Calculated properties

crystal	space group	theory	result
KBiSnS3	P21/m	r2SCAN+rVV10 shifted to the HSE06 gap	refractive index at 589 nm for light polarized at 6° to a 3.11; index of refraction for b-polarized light (589 nm) 3.16; refractive index at 589 nm nearly normal to the ab plane 3.24
Mg(VO)2(PO4)2·4H2O	I4/m	r2SCAN+U shifted to the HSE06 gap	ordinary index no at 589 nm (E ⊥ c) 1.63; refractive index for 589 nm light polarised parallel to the c-axis 1.76
Zn3Al4Cr2O12	C2/m	r2SCAN+U shifted to the HSE06 gap	index of refraction for b-polarized light (589 nm) 1.85; refractive index n for 589 nm light polarised at 29° to the c axis 1.86; refractive index at 589 nm for light polarized at 54° to a 1.90
K2UBr6	P-31m	r2SCAN+rVV10 shifted to the HSE06 gap	ordinary index no at 589 nm (E ⊥ c) 1.71; refractive index for 589 nm light polarised parallel to the c-axis 1.69